DFT results

| Crystal | Symmetry | Case | Functional | Remark | Equilibrium activation energy for diffusion by the Sc vacancy mechanism, relative to its most stable site (Sc-rich limit) [eV] | Equilibrium activation energy for diffusion by the Al vacancy mechanism, relative to its most stable site (Sc-rich limit) [eV] | Equilibrium activation energy for diffusion by the Sc vacancy mechanism, relative to its most stable site (Al-rich limit) [eV] | Equilibrium activation energy for diffusion by the Al vacancy mechanism, relative to its most stable site (Al-rich limit) [eV] |
|---|---|---|---|---|---|---|---|---|
| ScAl | Pm-3m | solute Mn atoms, rich limits from the elemental reference phases or the onset of spontaneous vacancy formation, neglecting secondary compound phases | optB86b-vdW on r²SCAN geometries | the same calculation in r2SCAN missed its lab check; this route is in doubt | 4.00 | 3.15 | 1.67 | 4.63 |